{"compound": "ErPtSi(101) surface", "space_group": "Pnma, #62", "method": "r2SCAN meta-GGA", "surface energy [J/m²]": 1.4}